Computed values

Within r2SCAN+U, V₃MgO₆ (21̄1) (P1, triclinic) is found to have an energy of adsorption E_ad of H bound to an anion of -0.74 eV.

The (100) surface of NiTi11O24 (Immm) (on: anion) was studied in r2SCAN+U, where its energy of adsorption E_ad of H bound to an anion equals -2.90 eV.

Within r2SCAN meta-GGA, the (100) surface of Na2MoO4 (Fd-3m) (on: anion) is found to have an energy of adsorption E_ad of H bound to an anion of 0.93 eV.

V₉Sc₇O₂₄ (113̄) (P1, triclinic) was studied in r2SCAN+U, where its energy of adsorption E_ad of H bound to an anion equals -0.24 eV.

VCoO₄ (011) (Cmcm, orthorhombic) (on: anion) was studied in r2SCAN+U, where its energy of adsorption E_ad of H bound to an anion equals -1.92 eV.

The (11-1) surface of Cs3Mo2O8 (C2/m) (on: anion) was studied in r2SCAN+U, where its energy of adsorption E_ad of H bound to an anion equals -1.77 eV.

β′-MoO₃ (001) (P2₁/c, monoclinic) (on: anion) was studied in r2SCAN meta-GGA, where its energy of adsorption E_ad of H bound to an anion equals -0.72 eV.

Within r2SCAN meta-GGA, V₂PuO₇ (100) (Pa3̄, cubic) (on: anion) is found to have an energy of adsorption E_ad of H bound to an anion of -0.82 eV.

Within r2SCAN meta-GGA, Mo₂CrGd₂O₁₂ (110) (Pba2, orthorhombic) (on: anion) is found to have an energy of adsorption E_ad of H bound to an anion of -0.89 eV.

Within r2SCAN+U, the (100) surface of V7SiO20 (P-1) (on: anion) is found to have an energy of adsorption E_ad of H bound to an anion of -2.75 eV.

Sn₅MgBiLi₅O₁₆ (001) (C222₁, orthorhombic) (on: anion) was studied in r2SCAN meta-GGA, where its energy of adsorption E_ad of H bound to an anion equals -2.63 eV.

Within r2SCAN+U, monoclinic MnNiLa₂O₆ (010) (on: anion) is found to have an energy of adsorption E_ad of H bound to an anion of -1.73 eV.

Within r2SCAN+U, K2NiF4-type VSr₂O₄ (001) (on: anion) is found to have an energy of adsorption E_ad of H bound to an anion of -0.10 eV.

Within r2SCAN+U with 4 eV on Ni, NiMgY₂O₆ (112̄) (P2₁/c, monoclinic) (on: anion, u: Ni 4) is found to have an energy of adsorption E_ad of H bound to an anion of -2.71 eV.

SnTlNaO₄ (100) (Pnma, orthorhombic) (on: anion) was studied in r2SCAN meta-GGA, where its energy of adsorption E_ad of H bound to an anion equals -0.64 eV.

Within r2SCAN+U, CoKP₂O₇ (100) (P2₁/c, monoclinic) (on: anion) is found to have an energy of adsorption E_ad of H bound to an anion of -1.81 eV.